{"formula": "SiO2 covered by RuTi", "xc": "r2SCAN", "remark": "a learned potential made the glass", "work of separation with slabs frozen at the interface geometry [J/m2]": 2.296}
{"formula": "SiO2 covered by Re3W", "xc": "r2SCAN", "remark": "a learned potential made the glass", "work of separation with slabs frozen at the interface geometry [J/m2]": 1.422}
{"formula": "SiO2 covered by Ta3Pt", "xc": "r2SCAN", "remark": "a learned potential made the glass", "work of separation with slabs frozen at the interface geometry [J/m2]": 1.559}
{"formula": "SiO2 covered by HfNi", "xc": "r2SCAN", "remark": "a learned potential made the glass", "work of separation with slabs frozen at the interface geometry [J/m2]": 2.071}
{"formula": "SiO2 covered by Co3Ti", "xc": "r2SCAN", "remark": "a learned potential made the glass", "work of separation with slabs frozen at the interface geometry [J/m2]": 1.829}